Computed values

formula & space group & lab value & theory & result \\
\hline
NiO$_{6}$Pt$_{2}$Rb$_{2}$ & C2/m & - & r2SCAN+U shifted to the HSE06 gap & RI (long-wavelength limit) 2.15; optical dielectric constant 4.61; n at 589 nm 2.23; birefringence Δn at long wavelengths 0.281; birefringence at 589 nm 0.326; Abbe number (ν$_{d}$) 19 \\
InMg$_{2}$N$_{4}$Sb & Pmn2$_{1}$ & - & r2SCAN shifted to the HSE06 gap & RI (long-wavelength limit) 2.27; optical dielectric constant 5.16; n at 589 nm 2.45; birefringence Δn at long wavelengths 0.035; birefringence at 589 nm 0.072; optical absorption edge at 1 μm⁻¹ (direct transitions only) 2.29 eV \\
B$_{2}$K$_{3}$Nb$_{3}$O$_{12}$ & P31m & - & r2SCAN shifted to the HSE06 gap & RI (long-wavelength limit) 1.97; optical dielectric constant 3.88; n at 589 nm 2.03; birefringence Δn at long wavelengths 0.004; birefringence at 589 nm 0.001; Abbe number (ν$_{d}$) 23 \\
O$_{3}$Pb$_{2}$Rb$_{2}$ & I2$_{1}$3 & - & r2SCAN shifted to the HSE06 gap + SOC & RI (long-wavelength limit) 2.13; optical dielectric constant 4.55; n at 589 nm 2.36; optical absorption edge at 1 μm⁻¹ (direct transitions only) 1.99 eV; computed onset–gap separation (E$_{onset}$ − E$_{gap}$) 0.11 eV; optical absorption edge at 10 μm⁻¹ (direct transitions only) 3.08 eV \\
Gd$_5$As$_2$O$_{10}$Br & C2/m & - & r2SCAN shifted to the HSE06 gap & RI (long-wavelength limit) 2.06; optical dielectric constant 4.22; n at 589 nm 2.10; birefringence Δn at long wavelengths 0.073; birefringence at 589 nm 0.079; Abbe number (ν$_{d}$) 31 \\
Ag$_{2}$AsScSe$_{4}$ & Imma & - & r2SCAN shifted to the HSE06 gap & RI (long-wavelength limit) 4.04; optical dielectric constant 16.3; n at 589 nm 5.57; birefringence Δn at long wavelengths 0.235; birefringence at 589 nm 0.239; optical absorption edge at 1 μm⁻¹ (direct transitions only) 1.24 eV \\
As$_{2}$RaSr$_{2}$ & P$\bar{3}$m1 & - & r2SCAN+rVV10 shifted to the HSE06 gap & RI (long-wavelength limit) 2.56; optical dielectric constant 6.56; n at 589 nm 3.11; birefringence Δn at long wavelengths 0.058; birefringence at 589 nm 0.019; optical absorption edge at 1 μm⁻¹ (direct transitions only) 2.06 eV \\
GeMgO$_{3}$ & Pmma & GeMgO3 (phase not stated): refractive index = 1.741 (at 589 nm, least principal value) & r2SCAN shifted to the HSE06 gap & RI (long-wavelength limit) 1.73; optical dielectric constant 3.00; n at 589 nm 1.76; birefringence Δn at long wavelengths 0.011; birefringence at 589 nm 0.011; Abbe number (ν$_{d}$) 45 \\
SrZnOS & Cmcm & - & r2SCAN shifted to the HSE06 gap & RI (long-wavelength limit) 2.12; optical dielectric constant 4.49; n at 589 nm 2.19; birefringence Δn at long wavelengths 0.151; birefringence at 589 nm 0.170; Abbe number (ν$_{d}$) 24 \\
V2Si2O7 & Fd-3m & - & r2SCAN+U shifted to the HSE06 gap & RI (long-wavelength limit) 2.06; optical dielectric constant 4.26; n at 589 nm 2.11; Abbe number (ν$_{d}$) 29; optical absorption edge at 1 μm⁻¹ (direct transitions only) 3.84 eV; computed onset–gap separation (E$_{onset}$ − E$_{gap}$) 0.20 eV \\
Br$_{8}$Rb$_{3}$SrTl$_{3}$ & R$\bar{3}$m & - & r2SCAN+rVV10 shifted to the HSE06 gap & RI (long-wavelength limit) 1.79; optical dielectric constant 3.21; n at 589 nm 1.84; birefringence Δn at long wavelengths 0.017; birefringence at 589 nm 0.020; Abbe number (ν$_{d}$) 24 \\
NbP$_{4}$Rb$_{5}$Sr & Cc & - & r2SCAN+rVV10 shifted to the HSE06 gap & RI (long-wavelength limit) 2.41; optical dielectric constant 5.83; n at 589 nm 2.95; birefringence Δn at long wavelengths 0.059; birefringence at 589 nm 0.130; optical absorption edge at 1 μm⁻¹ (direct transitions only) 1.90 eV \\